{"formula": "C56H62Ge2", "sg": "P-1", "xc": "r²SCAN+D3(BJ)", "mean electron mass [electron masses]": 2.13}